Calculated properties

a-InGaZnO$_4$ (low density, 5.53 g/cc), In atom (bonded to 5 O; to 4 O without the defect; 2.98 Å from the defect) at interstitial H (charge -1; as a hydroxyl; nearest metals Ga at 2.6 Å, Ga at 2.7 Å, Zn at 2.8 Å, In at 2.9 Å and In at 3.0 Å); LAK on r2SCAN geometries (remark: such values missed their lab check, which had only other elements; a learned potential made the glass; metals trap two of the electrons, and in HSE06 such forms are almost never as stable as charge +1; includes a lasting rearrangement of the glass); indium-115 quadrupolar coupling C_Q: -170 MHz